At the r²SCAN-D4//ωB97X-D3(BJ) level, the protonolysis reaction MoOCl₃(g) + N₂H₄(g) → MoO(NH₂NH)Cl₂(g) + HCl(g) (remark: the same calculation in ωB97M-V missed its lab check on transition metals' reaction enthalpies) shows an enthalpy change of the reaction at 298 K of -26.7 kJ/mol. At the DFT-r2SCAN level, Sb migration by the interstitial mechanism in MgO (space group Fm-3m) (path: the lowest for long-range travel, charge -1) (remark: not checked against measurements) shows a migration barrier of 0.81 eV, a migration volume (positive if pressure raises the barrier) of 4.4 Å³, a minimum ∂Em/∂ε_biax over orientations, (001) plane, tensile strain positive of -95 meV/%, a strain derivative of the migration barrier for biaxial strain in the (001) plane (tensile positive), maximum over orientations of -47 meV/%, a minimum strain derivative of the migration barrier over orientations, uniaxial stress along [110] (tensile strain positive) of -123 meV/% and a highest change in migration barrier per unit tensile strain over all orientations, uniaxial stress along [110] of 32 meV/%. At the r²SCAN ΔSCF on r²SCAN+rVV10 geometries level, a C atom (bonded to 2 H, N and C; one of 2 alike) of intact adsorbed HNEt2 on uncovered (0001) face of ruthenium (coverage 0.99 per nm²) (remark: its lab check passed, but had no case like this) shows a C 1s core-level binding energy relative to EF (calibrated against one experimental peak) of 285.60 eV. At the r²SCAN+rVV10//rev-vdW-DF2 level, the reaction SiHCl3* → SiHCl2* + Cl* on Si-terminated IrSi(011) (axes b < a < c) precovered with 2.5 CH2CHCH2 per nm² (1.57 nm² cell) (remark: the same calculation in rev-vdW-DF2 missed its lab check on clean surfaces' barriers; the barrier may be too high, as the path starts above the reactants' lowest state; the layer rearranges into a higher form than its reference, and a lower one may exist; the saddle is mainly another motion than the bond's breaking; further bonds break past the saddle) shows an activation energy (Ea) relative to the adsorbed reactant state of 0.88 eV, a transition-state energy relative to the separately adsorbed products of 1.93 eV and a transition-state energy relative to the gas-phase reactant of 0.46 eV.